r2SCAN meta-GGA run on Al2 As6 Ga3 In1(100) surface in C2, 18.2 Å thick film finished: surface energy per unit area = 0.77 J/m^2